First-principles data

Compound & Symmetry & Case & Method & Remark & Work function Φ [eV] \\
\hline
NiAs-type TiS(10-10) slab & - & 11.3 Å thin film & PBE & - & 4.0 \\
WP2 & C2/m & (100) surface, 3.7 Å film & RPBE & - & 4.6 \\
orthorhombic Ag3Sn(100) slab & - & 7.3 Å thin film & r2SCAN+D3(BJ)+SOC & - & 4.4 \\
intermetallic TiTaRu2(110) slab & P4/mmm & 6.5 Å thin film & PBEsol & - & 4.7 \\
MoGeSi & I4mm & (100) surface, 9.8 Å film & PBE & - & 4.7 \\
MgCdZn2O4 & Amm2 & (010) surface, 8.0 Å film & PBE & - & 5.0 \\
Ge2PBr & - & neutral vacant bromine site in a sheet, 32-atom simulation cell, biaxially strained in-plane by +2% & PBE & doubtful & 4.9 \\
CaBe2Ge2 & P4/nmm & (100) surface, 12.1 Å film & PBEsol+D3(BJ) & - & 3.9 \\